DFT results

When NH3* on CH2CHCH2-precovered Mo(321), 2.7 CH2CHCH2 nm⁻² (1.11 nm² cell) is calculated with optB88-vdW//rev-vdW-DF2 (remark: the same calculation in rev-vdW-DF2 missed its lab check on clean surfaces), the surface binding energy of the adsorbate, Eb (negative if bound) is -0.93 eV and the adsorption energy penalty vs. the clean surface (positive = weaker binding) is 0.25 eV.
When a Si atom (bonded to 3 H and N, and to Ru of the surface) of intact adsorbed SiH3(NEt2) on (2×2)-O/Ru(0001) (0.25 ML, hcp hollow) (coverage 0.99 per nm²) is calculated with RPBE ΔSCF on r²SCAN+rVV10 geometries (remark: its lab check passed, but had no case like this; at best metastable, as a reacted form is lower), the binding energy of the Si 2p3/2 photoemission line (zero at the Fermi level, calibrated using one measured line) is 100.52 eV.